First-principles data

Crystal; Symmetry; Theory; Result
AgGa3Al12; P4/mmm; r2SCAN; "average net Bader charge per Ag atom -0.83 e; average net Bader charge per Ga atom -0.56 e; average net Bader charge per Al atom 0.21 e"
KNa2CuO2; I4mm; r2SCAN; "average net Bader charge per K atom 0.77 e; average net Bader charge per Na atom 0.85 e; average net Bader charge per Cu atom 0.32 e; average net Bader charge per O atom -1.39 e"
Cs2Np2ZrSe6; C2/m, #12; r2SCAN+rVV10; "average net Bader charge per Cs atom 0.80 e; average net Bader charge per Np atom 1.79 e; average net Bader charge per Zr atom 2.05 e; average net Bader charge per Se atom -1.21 e"
TiRhPt6; P4/mmm, #123; r2SCAN; "average net Bader charge per Ti atom 1.69 e; average net Bader charge per Rh atom 0.25 e; average net Bader charge per Pt atom -0.32 e"
Ag6Au; R-3m, #166; r2SCAN; "average net Bader charge per Ag atom 0.06 e; average net Bader charge per Au atom -0.37 e"
Ba2Zn3Sb2O2; I4/mmm; r2SCAN; "average net Bader charge per Ba atom 1.44 e; average net Bader charge per Zn atom 0.61 e; average net Bader charge per Sb atom -0.98 e; average net Bader charge per O atom -1.37 e"
La2Ni15Cu2; R-3m; r2SCAN; "average net Bader charge per La atom 1.49 e; average net Bader charge per Ni atom -0.20 e; average net Bader charge per Cu atom 0.05 e"
SmCuIn; P-62m; r2SCAN; "average net Bader charge per Sm atom 1.41 e; average net Bader charge per Cu atom -0.94 e; average net Bader charge per In atom -0.47 e"
V3GaN; Pm-3m; r2SCAN; "average net Bader charge per V atom 0.98 e; average net Bader charge per Ga atom -1.04 e; average net Bader charge per N atom -1.90 e"
CsCl-type neptunium arsenide; Pm-3m, #221; r2SCAN; "average net Bader charge per Np atom 1.32 e; average net Bader charge per As atom -1.32 e"
AuBe5-type ZrNi5; F-43m, #216; r2SCAN; "average net Bader charge per Zr atom 1.70 e; average net Bader charge per Ni atom -0.34 e"
Y2Ni7Al12; P-6; r2SCAN; "average net Bader charge per Y atom 1.67 e; average net Bader charge per Ni atom -2.88 e; average net Bader charge per Al atom 1.40 e"
MgPdInSn; P3m1, #156; r2SCAN; "average net Bader charge per Mg atom 1.53 e; average net Bader charge per Pd atom -1.40 e; average net Bader charge per In atom -0.03 e; average net Bader charge per Sn atom -0.10 e"
C10H8Br2N2Zn; C2/c, #15; r2SCAN+rVV10; "average net Bader charge per N atom -1.36 e; average net Bader charge per H atom 0.11 e; average net Bader charge per Zn atom 1.10 e; average net Bader charge per C atom 0.20 e; average net Bader charge per Br atom -0.62 e"
MgNi2In2; Pmmn; r2SCAN; "average net Bader charge per Mg atom 1.56 e; average net Bader charge per Ni atom -0.86 e; average net Bader charge per In atom 0.07 e"
TlIn5Cl6; C2/m, #12; r2SCAN+rVV10; "average net Bader charge per Tl atom 0.68 e; average net Bader charge per In atom 0.77 e; average net Bader charge per Cl atom -0.75 e"
BaPdO3; P6_3cm, #185; r2SCAN; "average net Bader charge per Ba atom 1.64 e; average net Bader charge per Pd atom 1.38 e; average net Bader charge per O atom -1.01 e"
PtGeS4; C2/m, #12; r2SCAN+rVV10; "average net Bader charge per Pt atom 0.55 e; average net Bader charge per Ge atom 1.40 e; average net Bader charge per S atom -0.49 e"
Ba3In2SnBi6; P-3m1; r2SCAN+rVV10; "average net Bader charge per Ba atom 1.27 e; average net Bader charge per In atom 0.01 e; average net Bader charge per Sn atom 0.11 e; average net Bader charge per Bi atom -0.66 e"
Ag7Se; Fm-3m; r2SCAN; "average net Bader charge per Ag atom 0.06 e; average net Bader charge per Se atom -0.42 e"
YAgSnTe3; P2_1/m, #11; r2SCAN+rVV10; "average net Bader charge per Ag atom 0.03 e; average net Bader charge per Y atom 1.82 e; average net Bader charge per Sn atom 0.83 e; average net Bader charge per Te atom -0.90 e"
Co6Ge2C; P4/mmm, #123; r2SCAN; "average net Bader charge per Co atom 0.18 e; average net Bader charge per Ge atom 0.00 e; average net Bader charge per C atom -1.09 e"
Bi3InTe4; I4/mmm; r2SCAN+rVV10; "average net Bader charge per Bi atom 0.51 e; average net Bader charge per In atom 0.60 e; average net Bader charge per Te atom -0.53 e"
BaPtH6; R-3m, #166; r2SCAN; "average net Bader charge per Ba atom 1.58 e; average net Bader charge per Pt atom 0.07 e; average net Bader charge per H atom -0.28 e"
Mg3Pt7; C2/m, #12; r2SCAN; "average net Bader charge per Mg atom 1.65 e; average net Bader charge per Pt atom -0.71 e"
La3AgC; C2/m, #12; r2SCAN; "average net Bader charge per La atom 1.07 e; average net Bader charge per Ag atom -1.22 e; average net Bader charge per C atom -1.98 e"
Ca8ZnCo3Si8O28; P-4, #81; r2SCAN+U; "average net Bader charge per Ca atom 1.66 e; average net Bader charge per Zn atom 1.35 e; average net Bader charge per Co atom 1.38 e; average net Bader charge per Si atom 3.30 e; average net Bader charge per O atom -1.61 e"
U3VSb5; P63/mcm; r2SCAN; "average net Bader charge per U atom 1.41 e; average net Bader charge per V atom 0.92 e; average net Bader charge per Sb atom -1.03 e"
NiTcBr6; P-31m, #162; r2SCAN+U+rVV10; "average net Bader charge per Ni atom 0.99 e; average net Bader charge per Tc atom 1.41 e; average net Bader charge per Br atom -0.40 e"
LaMgSiH; P4/nmm, #129; r2SCAN; "average net Bader charge per La atom 1.61 e; average net Bader charge per Mg atom 1.51 e; average net Bader charge per Si atom -2.45 e; average net Bader charge per H atom -0.66 e"
Ti2GeSi3; C222_1, #20; r2SCAN; "average net Bader charge per Ti atom 1.26 e; average net Bader charge per Ge atom -0.65 e; average net Bader charge per Si atom -0.62 e"
PtSnSb; P2/m, #10; r2SCAN; "average net Bader charge per Pt atom -1.06 e; average net Bader charge per Sn atom 0.61 e; average net Bader charge per Sb atom 0.45 e"